Crystal & Symmetry & System & Method & Remark & Result \\
\hline
FeB-type HfSi & - & Ta$_{\mathrm{Hf}}$, 1 out of 16 & PET-OMat-S (machine-learned potential) & - & substitution energy E$_{sub}$ 0.8 eV \\
Ga$_{3}$AlN$_{3}$P & P3m1, trigonal & Cd$_{\mathrm{Ga}}$ (site 3 of 3), 1 out of 12 & GGA-PBEsol & - & density of states within about 0.4 eV of the Fermi energy 0.067 states/eV per atom \\
MnNiO$_{6}$Ti$_{2}$ & R3, rhombohedral & - & r2SCAN+rVV10 & - & largest local spin magnetic moment μ$_{spin}$ 3.955 μB \\
Sn$_{2}$GeSiO$_{8}$ & Imm2, orthorhombic & - & GGA-PBE & doubtful: it includes the strain energy of another functional's geometry & formation enthalpy -1.8 eV atom⁻¹ \\
In2S3 & R-3c & - & r²SCAN & - & Hill-averaged shear modulus G$_{H}$ 27.58 GPa; Hill Young's modulus E$_{H}$ 74.49 GPa; elastic tensor component C$_{11}$ 131.7 GPa; elastic tensor component C$_{12}$ 74.10 GPa; elastic tensor component C$_{13}$ 54.68 GPa; elastic tensor component C$_{33}$ 121.2 GPa \\
ThCr2Si2-type LaPd$_{2}$As$_{2}$(1 0 0) surface & - & 6.4 Å slab & r2SCAN+SOC & - & vacuum work function 3.8 eV \\
InScTe$_{3}$ & Cm, monoclinic & nanosheet, 3L & LDA & doubtful & vacuum work function 4.9 eV \\
LaTiTaO6 & P312 & - & GGA-PBE & - & formation enthalpy -3.2 eV atom⁻¹ \\
HfZrSi$_{2}$ & Pmc2$_{1}$, orthorhombic & - & PW91 & - & density of states within about 0.2 eV of the Fermi energy 0.251 states/eV per atom \\
HfSiC$_{2}$ & P3m1, trigonal & In$_{\mathrm{Si}}$ (site 3 of 3), 1 out of 9 & GGA-PBEsol & doubtful: the moment doesn't fit the electron count, so bands are partly filled on this k-mesh & theoretical max. energy gap near E$_{F}$ 0.547 eV; theoretical energy separation between the highest filled and lowest empty states 0.000 eV \\
MoSeTe & P$\bar{3}$m1, trigonal & nanosheet, 3L & rVV10 & doubtful & electron affinity χ 3.8 eV \\
Ga2AlP3 & Imm2 & - & RPBE+D3 & - & theoretical band gap E$_{g}$ 1.8 eV \\